Simulation summary

Calculations on an O atom (bonded to 3 Ga; 2.29 Å from the defect) at an O vacancy holding two H (charge 0; as two H on metals; the missing O was bonded to 4 Ga; nearest metals Ga at 1.6 Å, Ga at 2.1 Å, Ga at 2.3 Å, Ga at 2.3 Å and Ga at 3.2 Å) in amorphous In-Ga oxide (In:Ga = 1:2) with r²SCAN (remark: such values missed their lab check; a learned potential made the glass) yield a nuclear quadrupole coupling constant C_Q of ¹⁷O of 5.48 MHz and a quadrupolar asymmetry parameter η_Q of 0.14.
With RPBE//r2SCAN+rVV10, we obtain for the reaction O(surface) + F2(g) → 2 F(surface) + 1/2 O2(g) on rearranged form of fluorinated β-Ga2O3(010), with terminal F and bridging F, after replacing 4.4 O per nm² by 2 F each (cell area 1.37 nm²) (remark: not checked against measurements; a rebuilt layer, which a real surface needn't reach) a ΔE_r averaged over coverage from 0 to this value of -3.70 eV.
Calculations on the TaN(10-11) surface reaction CH3CH(CH3)CH3* → CH3C(CH3)CH3* + H* (ε phase, N-terminated slab) with r2SCAN+rVV10//rev-vdW-DF2 (remark: the same calculation in rev-vdW-DF2 missed its lab check) yield an activation barrier relative to the adsorbed reactant of 0.53 eV and a transition-state level on the energy profile, with the gas-phase reactant as zero of -0.30 eV.
With DD-PBE0 + transition-state theory with r2SCAN prefactors, we obtain for interstitial H in amorphous Ga-Zn oxide (Ga:Zn = 5:1) (mean over samples) (remark: a learned potential made the glass; the activation energy is too high, to judge by measurements) a log10 of the defect diffusion coefficient in cm²/s for charge state +1 at 100 °C of -19.7, a log10 of the defect diffusion coefficient in cm²/s for charge state +1 at 200 °C of -15.8, a log10 of the defect diffusion coefficient in cm²/s for charge state +1 at 300 °C of -13.3 and a log10 of the defect diffusion coefficient in cm²/s for charge state +1 at 400 °C of -11.5.
Calculations on vanadium (V, which isn't a vacancy) on Si's site in diamond cubic Si in Fd-3m (net spin 1 μB at charge 0 and 2 μB at charge -1) with HSE06 (remark: the spin is unsure; such barriers missed their lab check, and real ones can be far lower) yield a classical hole capture barrier at charge -1 from the configuration coordinate diagram of 0.24 eV and a nonradiative hole capture barrier in the Marcus approximation, charge state -1 before capture of 0.23 eV.
With transition-state theory on rev-vdW-DF2//r2SCAN+rVV10, we obtain for the reaction O-H* + O-SiHCl2* → (O)2SiHCl* + HCl (later ligand exchange; following O-H* + SiHCl3 → O-SiHCl2* + HCl; the grafted Si is bonded to one O of the surface) on OH-covered a-SiO2 with 4.1 OH nm⁻² (surface supercell of 1.45 nm²) (remark: r2SCAN+rVV10 missed its lab check on barriers; one patch of a glass that a learned potential made) a log10[k(100 °C)/s⁻¹] of -2.0, a log10[k(200 °C)/s⁻¹] of 0.8, a log10[k(300 °C)/s⁻¹] of 2.7 and a log10[k(400 °C)/s⁻¹] of 4.0.
Calculations on (CH3)3CNH2* on W(110) with rev-vdW-DF2 (remark: this method missed its lab check) yield an adsorbate binding energy (negative = attractive) of -1.41 eV and a formation energy relative to CH4(g), NH3(g) and H2(g) of 1.19 eV.
With harmonic transition-state theory on r2SCAN+rVV10//rev-vdW-DF2, we obtain for the reaction Ru(PhEt)(chd)* → Ru(cyclo[CH2CHCHCHCHCH])(PhEt)* + H* on Ru(0001) precovered with 1.3 PhEt per nm² (1.59 nm² cell, PhEt: ethylbenzene, chd: 1,3-cyclohexadiene) (remark: the same calculation in rev-vdW-DF2 missed its lab check on clean surfaces' barriers; any barrier to entering the layer is left out; may be too fast, as any rise to the separated fragments isn't counted) a log10 of the reactive uptake coefficient at 300 °C, excluding site blocking by the layer of 0.0.